{"compound": "Ni2SiO4 spinel", "method": "HSE", "electron band mass [m_0]": 1.20}